DFT results

Calculations on B3 magnesium sulfide with r2SCAN+rVV10 yield a ρ_calc of 2.08 g cm⁻³, an energy relative to competing phases of 58 meV per atom and an E_coh of 4.09 eV per atom. As measured, MgS (Fm-3m) has a cohesive energy of 739 kJ/mol (heats of formation). As measured, MgS (cubic, Fm-3m) has a density of 2.68 g/cm³ (298 K).

Calculations on NaCu₆O₈ [Pmn2₁, No. 31] with r2SCAN yield a calculated band-gap energy of 0.00 eV.

Calculations on In₂AlAs₃ [Cmc2₁, No. 36] with r2SCAN yield an electronic contribution to the dielectric constant from r2SCAN of 10.20.

With r2SCAN, we obtain for the (221) L21 ScCu₂Al surface a specific surface energy of 1.67 J/m².

With r2SCAN+U, we obtain for the (10-10) surface of Ra2CePtO6 [P63/mmc] (remark: with the H2O split) an adsorption energy of H₂O at a cation site of -1.67 eV and a ΔΔE_ads(CO − H₂O) at a metal/metalloid ion site of 0.12 eV.

With r2SCAN, we obtain for Zr₂GeO₆ [P2/c, No. 13] an incompressibility of 192 GPa.

With r2SCAN+rVV10, we obtain for Ge₉As [R3m, No. 160] a calculated band-gap energy of 0.00 eV.

Calculations on the (011) ZrReN₃ surface [Cmcm, No. 63] with r2SCAN yield a vacuum work function of 4.82 eV.

With r2SCAN+rVV10, we obtain for the (0001) BiSnNb₂S₄ surface [P3̄m1, No. 164] a specific surface energy of 0.23 J/m².

With r2SCAN+rVV10, we obtain for BeS₂O₇ [P4̄2₁m, No. 113] an incompressibility of 39 GPa.

With PBEsol, we obtain for Hf3Pb2B4 [P-6m2] a shear modulus μ of 68 GPa and an E of 166 GPa.

Calculations on Sc5Se6 [C2/m] with r2SCAN yield a net spin moment of 0.00 μ_B/atom.